Simulation summary

CaFeSn3 in I4mm | r2SCAN | cell parameter a: 4.781 Å | c lattice constant: 10.84 Å
Cs2Cu2ZrTe4 in C222, Hf substituting for Zr, 1 in 4 | r2SCAN | cell parameter a: 6.286 Å | unit cell dimension b: 15.55 Å | c lattice constant: 6.286 Å | mean distance between the dopant and its 4 nearest neighbours: 2.714 Å | ΔV_atom/V_atom: -0.129 %
CuCd2GaTe4 in I-42m | r2SCAN | cell parameter a: 6.262 Å | c lattice constant: 12.70 Å
LiSmTe2 in R-3m | PBEsol | cell parameter a: 4.402 Å | c lattice constant: 20.42 Å | D_calc: 5.996 g/cm^3 | ⟨dNN⟩: 3.034 Å | mean separation ⟨d⟩ between samarium and its 6 closest neighbors: 3.110 Å
Mg2RhAu in P4/mmm, copper atom occupying a gold lattice site, substituted fraction x = 1/8 | r2SCAN | cell parameter a: 3.228 Å | c lattice constant: 6.065 Å | mean distance between the dopant and its 14 nearest neighbours: 2.931 Å | ΔV_atom/V_atom: -0.763 %
Mg3GaAlN4 in Cc | r2SCAN | cell parameter a: 9.996 Å | unit cell dimension b: 7.230 Å | c lattice constant: 5.500 Å
La2AsTe in R3m | r2SCAN | cell parameter a: 4.379 Å | c lattice constant: 23.29 Å
NbWMoSe6 in Cm, N substituting for Se (site 3 of 6), 1 in 18 | r2SCAN+D3(BJ) | cell parameter a: 12.97 Å | unit cell dimension b: 3.337 Å | c lattice constant: 10.03 Å | mean distance between the dopant and its 3 nearest neighbours: 2.008 Å | ΔV_atom/V_atom: -0.813 %